Calculated properties

1. Tl2Hg3S4 [C2/c]: r2SCAN+rVV10 shear modulus 14 GPa, Young's modulus 36 GPa